Computed values

| Compound | Symmetry | Theory | Remark | Result |
|---|---|---|---|---|
| Tl3BiF6 | Fm-3m | PBE | - | D_calc 6.585 g cm⁻³; average nearest-neighbor distance 2.546 Å; a 9.811 Å; ⟨dNN⟩ (Bi site, 6-fold coordination) 2.267 Å |
| Si2CGe | R3m | PBE | doubtful | average band velocity magnitude at EF 6.881 10⁵ m/s |